First-principles data

surface-hydroxylated m-ZrO2(-111) (4.5 OH_br/nm²), intact adsorbed acetone, adsorbed at an areal density of 0.75/nm²
functional: r²SCAN on r²SCAN+rVV10 geometries
remark: a bond of the surface opens
vacuum-level shift upon adsorption (vs. the adsorbate-free surface): -0.21 eV

bare AlN(10-10), reacted hexafluoroacetylacetone (enol) (split into C5H2F5O2 (on Al and N) and F (on Al)), coverage 1.08 per nm²
functional: r²SCAN on r²SCAN+rVV10 geometries
remark: other products may be lower
vacuum-level shift upon adsorption (vs. the adsorbate-free surface): 0.35 eV

β-Si3N4 (0001) surface without adsorbates, reacted Pt(MeCp)Me3 (split into C9H15Pt (on N and Si) and H (on N)), adsorbed at an areal density of 0.67/nm²
functional: r²SCAN on r²SCAN+rVV10 geometries
remark: the surface is metastable, as it has a lower form; other products may be lower
vacuum-level shift upon adsorption (vs. the adsorbate-free surface): -1.17 eV

Si(100)-(2×1), with one Cl on each dimer atom, reacted TaF5 (turned into ClF5Ta (with Cl from the slab, on Si)), coverage 0.85 per nm²
functional: r²SCAN on r²SCAN+rVV10 geometries
remark: other products may be lower
vacuum-level shift upon adsorption (vs. the adsorbate-free surface): 0.28 eV

HfO2(001) (monoclinic, fluorinated, bridging F: 7.6 nm⁻²), reacted NF3 (split into NO (with O from the slab, with no bond to the surface) and 3 × F (on Hf)), adsorbed at an areal density of 0.95/nm²
functional: r²SCAN on r²SCAN+rVV10 geometries
remark: one of several forms of this termination; the surface is metastable, as it has a lower form; other products may be lower
vacuum-level shift upon adsorption (vs. the adsorbate-free surface): -0.49 eV